a-In–Ga–Zn–O with cation ratio In:Ga:Zn = 2:1:2, Zn atom (bonded to 5 O at 1.98 to 2.49 Å), defect-free quenched configuration #6
functional: HSE06 on r²SCAN geometries
remark: such values missed their lab check; a learned potential made the glass
electric quadrupole interaction constant C_Q(⁶⁷Zn): 25.9 MHz

hexagonal lanthanum oxide (P-3m1), O interstitial (O(i)), spin magnetic moments of 0 and 1 μB in charge states 0 and -1, respectively, metastable in charge state 0
functional: r2SCAN
remark: one charge is never the lowest (negative U); this method missed its lab check
ε(0/-1) − E_v: 1.24 eV
E_c − ε(0/-1): 2.98 eV

wurtzite aluminum nitride, Li–H defect pair (Li(Al)–H(i)), charge -1, atom: N with 1 H at 1.02 Å and 3 Al at 1.89 Å, 1.0 Å from the defect
functional: r²SCAN ΔSCF
remark: such values missed their lab check
N 1s core-level binding energy shift from the defect-free crystal: 0.64 eV
initial-state component of the nitrogen 1s XPS chemical shift, referenced to the defect-free host: 0.25 eV
screening contribution to the N 1s binding-energy shift with respect to the pristine crystal: 0.39 eV

the reaction SiH3N(CH3)2* → SiH2N(CH3)2* + H* on Ni-terminated δ-Ni2Si(100) (axes b < a < c) precovered with 22.9 Ni per nm², 1.05 nm² cell
functional: optB88-vdW//rev-vdW-DF2
remark: the same calculation in rev-vdW-DF2 missed its lab check on clean surfaces' barriers
E_TS − E(gas-phase reactant): -2.48 eV
change in apparent activation energy relative to the clean surface, both measured from the gas phase: -0.50 eV

2H-tungsten disulfide, Mo–H defect pair (Mo(W)–H(i)), 2H polytype, lattice fixed to experiment, defect charge +1, point group Cs
functional: HSE06
⟨d(H–W)⟩ over 3 W neighbors of the defect H: 1.851 Å

a-In–Ga–Zn–O with cation ratio In:Ga:Zn = 1:3:2, O atom (bonded to 2 Ga and 1 Zn; 2.25 Å from the defect) at interstitial H (charge +1; as a hydroxyl; nearest metals Ga at 2.4 Å, Zn at 2.6 Å, In at 3.0 Å, Ga at 3.1 Å and Zn at 3.3 Å)
functional: r2SCAN
remark: not checked against measurements; a learned potential made the glass; without the cell's charged background, about 0.2 eV higher per unit of positive charge; with the core hole its sign may differ
initial-state ΔBE(O 1s) vs. the O mean in the defect-free film: 0.86 eV
initial-state ΔBE(O 1s) vs. the same atom without the defect: 0.65 eV

interstitial O near the HfO2/GaN(0001) interface, 0.3 Å into the GaN from interface 1, the Ga face, (0001), of GaN against HfO2, bonded to 1 Ga + 1 N at charge 0, bonded to 1 Ga + 2 Hf at charge -2
functional: HSE06
remark: one site in one model; a metastable level; the defect moves or rebonds away from this site; its depth differs with its charge; this method missed its lab check; includes rebonding
offset ΔQ of the potential energy minima in the configuration coordinate diagram, 0/-1: 12.1 amu^½ Å

F-terminated Ge(100)-(2×1) (one F per dimer atom), etch step (*Ge)GeF3 + HCl(g) → *GeH + GeClF3(g) (HCl breaking the last Ge-Ge back bond; once the site has reacted with 2 F2), lateral cell size: 1.28 nm²
functional: RPBE//r²SCAN+rVV10
remark: not checked against measurements; may include the relief of strain in an etched pit; other bonds change too
ΔE_rxn with reactants and products at infinite separation: 0.19 eV
energy of the adsorbed products relative to the separated reactants: 0.47 eV

the reaction Mo(OH)Cl4* + H* → MoCl4* + H2O* on Si-terminated Mo5Si3(110)
functional: harmonic transition-state theory on rev-vdW-DF2
remark: this method missed its lab check on barriers; the barrier may be far too high, as the path may not begin at the reactant's lowest pose; only an estimate, as no saddle converged; further bonds break past the saddle
log10 k_fwd (s⁻¹ per site, unit coverages) at 200 °C: -3.6
log10 k_fwd (s⁻¹ per site, unit coverages) at 300 °C: -0.4
log10 k_fwd (s⁻¹ per site, unit coverages) at 400 °C: 2.0

α-cristobalite SiO2(101) with 4.9 single silanols per nm², reaction O-Sn(OMe)3* + NH3 → O-Sn(NH2)(OMe)2* + MeOH (co-reactant's ligand exchange; following O-H* + Sn(OMe)4 → O-Sn(OMe)3* + MeOH; the grafted Sn is bonded to one O and one OH of the surface), 1.63 nm² cell
functional: HSE06-D3(BJ)//r²SCAN+rVV10 with a CCSD(T) cluster correction
remark: r2SCAN+rVV10 missed its lab check on barriers
E(TS) − E(adsorbed reactants): 0.76 eV
E_TS relative to the separated reactants: -0.32 eV
backward activation energy from the adsorbed product complex: 0.13 eV
overall E_a (max. rise from any state to a later state, incl. desorption): 1.50 eV

RhCl3 adsorbed on Rh(100)
functional: rev-vdW-DF2
remark: this method missed its lab check on binding energies; a pose with a barely broken bond is lower; some starts fell apart, so it may be short-lived
Gibbs adsorption energy within the harmonic approximation at 200 °C and 10 Pa: -3.69 eV
Gibbs adsorption energy within the harmonic approximation at 300 °C and 10 Pa: -3.39 eV
Gibbs adsorption energy within the harmonic approximation at 400 °C and 10 Pa: -3.10 eV

Mo interface diffusion at the Ru(0001) ∥ TiN(111) CSL interface (N termination), 16:13 surface unit cells, twist angle 13.9°, in-plane strain in TiN of 0.3% and 0.3%
functional: RPBE
remark: the same calculation in r2SCAN missed its lab check; an idealized interface
Q ∥ [2-1-10] (incl. any defect formation): 3.09 eV
Q ∥ [01-10] (incl. any defect formation): 3.09 eV
activation energy in the easiest direction minus the bulk value: -1.81 eV
activation energy in the easiest direction minus the bulk value, plus the segregation energy: -2.76 eV